Mn3Ru2CoAs3(010) surface (Amm2), 5.5 Å thick; GGA-PBEsol; electronic DOS in a window of about ±0.2 eV centered on the Fermi energy: 0.836 states/eV per atom; spin polarisation in the vicinity of the Fermi level: -3.89 %; max. atomic spin moment m_s: 3.568 μ_B
V5Cr4 (I4/mmm); MGGAC; electronic DOS in a window of about ±0.2 eV centered on the Fermi energy: 0.977 states/eV per atom